DFT results

[PBEsol] ordered Si2.5Ge0.5Sb4 (space group No. 6), +3% uniaxial strain along [100]: ΔE vs. the undeformed cell = 3.115 meV atom⁻¹, σ_uniaxial (tensile > 0) = 0.995 GPa
[PBE] greenockite (CdS): enthalpy of formation = -0.66 eV/atom; vs experimental value: formation enthalpy -161.9 kJ/mol (single crystal, 298 K)